Calculations on a Mg atom occupying a Si lattice site in beta-trisilicon tetranitride (q = -2, point group Cs) with PBEsol at r2SCAN's lattice yield a mean distance from Mg to 4 N neighbours (for the defect's Mg) of 1.938 Å.